[r2SCAN+rVV10] distorted cubic TaN(100) without adsorbates, Sn atom (bonded to 4 N, and to N of the surface) of intact adsorbed Sn(NMe2)4, at a coverage of 0.65/nm² (remark: the thin slab distorts; the surface is metastable, as it has a lower form; at best metastable, as a reacted form is lower): shortest Sn–N bond length = 2.07 Å, longest Sn–N bond length = 2.21 Å, interatomic distance of the Sn-N bond (adsorbate to substrate) = 2.27 Å, vertical offset Δz from the highest non-H atom of the pre-adsorption surface = 2.5 Å
[r2SCAN+rVV10] hydroxylated β-Ga2O3(010) (5.8 terminal OH/nm², 5.8 bridging OH/nm²), Sn atom (in C4H13N2OSn; bonded to 2 N and O, and to 3 O of the surface) of the adsorbed product of the step O-Sn(NMe2)3* + H2O → O-Sn(NMe2)2(OH)* + HNMe2 (earlier: Sn(NMe2)4 binds at O-H and loses NMe2 as HNMe2), at a coverage of 0.73/nm² (remark: the product may have lower forms): shortest Sn–N bond length = 2.06 Å, longest Sn–N bond length = 2.23 Å, internuclear distance of the tin-oxygen bond = 2.17 Å, minimum adsorbate–substrate bond length d(Sn–O) = 2.05 Å, distance from Sn to the farthest surface O atom bonded to it = 2.11 Å, vertical offset Δz from the highest non-H atom of the pre-adsorption surface = 0.2 Å